Task: estimate the r²SCAN result for Ga5P3Se2S (Pmm2).
Answer: vib. free energy (298 K) -4 meV/atom

Q: What does r2SCAN+rVV10 give for AgBa4SbI2 (P2/m)?
A: The E_hull is 64 meV/atom, the E_coh is 3.47 eV/atom, the electronic density of states at the Fermi level N(E_F) is 0.54 per eV per atom, the Sommerfeld constant without mass enhancement is 10.16 mJ/(mol K²), the density is 4.94 g/cm³ and the energy of formation including the spin-orbit interaction is -1.240 eV/atom.

Q: What does r²SCAN give for a-Co-W-Zr (15 at.% W and 14 at.% Zr, balance Co) (remark: a learned potential made the glass; the density missed its lab check)?
A: The mean coordination by solid-angle shells is 12.370 and the mean bond length by solid-angle shells is 2.65 Å.

Q: What does r2SCAN+rVV10 give for SnBiBS4 (P21)?
A: The rms displacement of B along the a axis at 298 K is 0.120 Å, the RMS atomic displacement (B, b axis, 298 K) is 0.108 Å, the rms thermal displacement of B atoms parallel to c at 298 K is 0.123 Å, the rms displacement of S along the a axis at 298 K is 0.121 Å, the RMS atomic displacement (S, b axis, 298 K) is 0.127 Å and the rms thermal displacement of S atoms parallel to c at 298 K is 0.141 Å.

Task: estimate the r2SCAN+rVV10 with HSE06 band edges result for a BaMg2Bi2(0001)/BAs(110) stack (remark: this method missed its lab check).
Answer: valence band offset (film relative to the substrate) 0.59 eV

Q: What does r²SCAN give for Br_i at the GaP/Si(001) heterointerface (1.69 x 10^14 cm^-2)?
A: The E_seg (from bulk Si) is -0.28 eV.

Q: What does PBEsol on HSE06 bands + spin-orbit coupling give for negative charge carriers (e⁻) in HfZrO4 (hafnium zirconate) (Cmmm) (remark: The power factor isn't converged with the carriers' mesh of wavevectors)?
A: The a-axis drift mobility (300 K) is 57 cm2/V·s, the μ_drift (∥ b, 300 K) is 4.2 cm2/V·s and the c-axis drift mobility (300 K) is 48 cm2/V·s.

Task: estimate the r2SCAN with HSE06 band edges result for substitutional Mn on the Cu site in CuLaSe2 (P21/c) (at the chemical potential limit most favorable to the defect) (remark: further charges may be stable).
Answer: energy of defect formation with the Fermi level at the gap centre 0.96 eV

Q: What does r²SCAN give for gold-197 Mössbauer spectra of SnZn2Au2 (I4/mmm)?
A: The Mössbauer quadrupole splitting of gold is -2.56 mm/s, the zz component of the Au electric-field-gradient tensor in its principal axis system is -24.2 ×10²¹ V/m² and the asymmetry parameter η of the Au EFG tensor is 0.00.

Q: What does r²SCAN give for PuFr2F6 (P-3m1)?
A: The calculated band gap in the presence of spin-orbit coupling is 1.29 eV.

Task: estimate the r²SCAN result for Ir2RbF11 (Ibam).
Answer: zz component of the Ir electric-field-gradient tensor in its principal axis system 2.10 ×10²¹ V/m² and asymmetry parameter η of the Ir EFG tensor 0.22

Task: estimate the r²SCAN result for NbBa5N4F2 (Amm2).
Answer: n(Ba 5p) per atom summed over filled states 5.9, centroid of the occupied Ba 5p PDOS (E_VBM = 0) -14.18 eV, n(Nb 4d) per atom summed over filled states 3.0, centroid of the occupied Nb 4d PDOS (E_VBM = 0) -3.82 eV, n(N 2p) per atom summed over filled states 4.4 and centroid of the occupied N 2p PDOS (E_VBM = 0) -2.92 eV

Q: What does r2SCAN with HSE06 band edges give for substitutional vanadium on the Al site in SnAl4O7 (Pmn21) (Wyck. 4b, frac. coords. 0.24 0.67 0.01)?
A: The (2+/+) CTL above the VBM is 1.08 eV, the (2+/+) CTL below the CBM is 3.59 eV, the (+/0) CTL above the VBM is 1.95 eV, the (+/0) CTL below the CBM is 2.72 eV, the (0/-) CTL above the VBM is 4.33 eV and the (0/-) CTL below the CBM is 0.34 eV.

Task: estimate the r²SCAN result for gold-197 Mössbauer spectra of Al3Au2PdHf3 (P-62m).
Answer: Mössbauer quadrupole splitting of gold -2.01 mm/s, zz component of the Au electric-field-gradient tensor in its principal axis system -18.9 ×10²¹ V/m² and asymmetry parameter η of the Au EFG tensor 0.00

Task: estimate the r²SCAN result for Ag2HgSiSeS3 (Cm).
Answer: asymmetry parameter η of the Si EFG tensor 0.29

Q: What does HSE give for a Cd vacancy in B1 cadmium monoxide?
A: The (3+/2+) CTL above the VBM is 0.18 eV and the (3+/2+) CTL below the CBM is 0.72 eV.

Q: What does r2SCAN+rVV10 give for the Ga(010)/Si3N4(10−10) (α-silicon nitride structure) interface (remark: this method failed its lab check)?
A: The separation work is 1.75 J m⁻².

Task: estimate the r2SCAN with HSE06 band edges result for the Sc self-interstitial in B-type scandium sesquioxide (C2/m) (at the chemical potential limit most favorable to the defect).
Answer: energy of defect formation with the Fermi level at the gap centre -1.36 eV

Task: estimate the r2SCAN+rVV10 result for Hg2NaKBr6 (R-3).
Answer: zz component of the Hg electric-field-gradient tensor in its principal axis system 53.4 ×10²¹ V/m², asymmetry parameter η of the Hg EFG tensor 0.00, Hg quadrupolar coupling magnitude 500 MHz and highest pure quadrupole resonance frequency of mercury 250 MHz

Q: What does r2SCAN + spin-orbit coupling give for Rh4MnCa2P3 (P-4m2)?
A: The orbital contribution to the Mn magnetic moment with spins oriented along the c axis is 0.021 Bohr magnetons and the Mn orbital moment for magnetization along the a axis is 0.016 Bohr magnetons.

Q: What does r2SCAN with HSE06 band edges give for substitutional C on the O site in alpha-PbO2-type tin(IV) oxide (Pbcn) (at the chemical potential limit most favorable to the defect)?
A: The defect formation energy ΔH_D,q (q = +2, E_F = E_V) is -0.37 eV.

Task: estimate the r2SCAN+rVV10 result for P-3m1 PtTe2(0001) on R-3c Ti2O3(0001).
Answer: work function of the film minus that of the substrate 0.52 eV

Q: What does r2SCAN+rVV10 give for the Al(111)/single-layer PtSe2 junction?
A: The vacuum level with the sheet relative to that without it is 0.676 eV.

Q: What does r²SCAN give for Au2Pd6Ni (Fmmm)?
A: The zz component of the Ni electric-field-gradient tensor in its principal axis system is 2.43 ×10²¹ V/m², the asymmetry parameter η of the Ni EFG tensor is 0.37, the Ni quadrupolar coupling magnitude is 9.50 MHz, the highest pure quadrupole resonance frequency of nickel is 4.86 MHz, the zz component of the Au electric-field-gradient tensor in its principal axis system is -4.36 ×10²¹ V/m² and the asymmetry parameter η of the Au EFG tensor is 0.10.